1. K3P [P63/mmc], (10-11) surface plane, t_film = 8.9 Å: r²SCAN EA 1.87 eV
2. ordered Al0.25In0.5Ga0.25Se, 2D slab: PBE+D3(BJ) (remark: doubtful) EA 4.38 eV
3. ordered Hf0.25Zr0.75Se2 [P-3m1], 2D slab, 3-layer stack: HSE06@PBE EA 4.85 eV
4. CdSiBi2 [I-42d], (110) surface plane, t_film = 6.9 Å: HSEsol EA 4.44 eV
5. KO3Br [R3m], (11-20) surface plane, t_film = 8.9 Å: PBEsol EA 2.44 eV
6. HfSiC2 [P3m1], (11-20) surface, 5.0 Å film: r²SCAN EA 3.07 eV
7. AlB3N4, 2D slab: HSE06@PBE EA 1.29 eV
8. InSc2N3 [Immm], (001) surface plane, t_film = 9.6 Å: LDA EA 3.46 eV
9. LuScO2Br2 [P4mm], 2D slab, 1-layer: PBE+D3(BJ) (remark: doubtful) EA 3.81 eV
10. CdSb [Pbca], (001) surface plane, t_film = 17.1 Å: HSE06 EA 3.76 eV
11. YLuO3 [P63/mmc], (11-20) surface, 7.3 Å film: AM05 EA 1.27 eV
12. Cu2SnS3 [Cc], (010) surface plane, t_film = 17.5 Å: PW91 EA 4.64 eV
13. ordered Si0.5Ge0.25Sn0.25 [P3m1], (11-20) surface plane, hydrogen-terminated film, 4.1 Å thick: r²SCAN EA 2.82 eV
14. zinc-blende AlP [F-43m], (110) surface, 5.8 Å film: HSE03 EA 4.98 eV
15. Sb2Te3 [Pnma], 2D slab, 1-layer: PBE+D3(BJ) EA 4.01 eV
16. 4H-Ge, (0001) surface plane, hydrogen-terminated film, 20.0 Å thick: rSCAN EA 4.28 eV
17. ordered Sc0.8Al0.2N [Immm], (010) surface plane, t_film = 6.6 Å: PBEsol EA 3.36 eV
18. TiO2 [P3221], (10-11) surface plane, t_film = 7.8 Å: vdW-DF-cx EA 4.55 eV; vs experiment: TiO2 (phase not stated): electron affinity 4 eV
19. NbVO5 [Cm], (010) surface plane, t_film = 5.6 Å: SCAN EA 5.16 eV
20. SnPtTeSSe2, neutral Se-on-Pt antisite in a sheet, 36-atom cell: PBE (remark: doubtful) EA 4.31 eV
21. Ta2O5 [Pmmn], (010) surface plane, t_film = 19.5 Å: HSE06@PBE EA 4.02 eV; vs experiment: Ta2O5 (phase not stated): electron affinity 3.2 eV
22. ordered BiSbSe1.5Te1.5 [Cm], 2D slab, 2-layer stack: HSE06@PBE (remark: doubtful) EA 4.76 eV
23. HfTiO4 [Pc], (010) surface, 9.4 Å film: HSE06 EA 4.08 eV
24. Si, (111) surface plane, hydrogen-terminated film, 19.0 Å thick: PBE EA 3.87 eV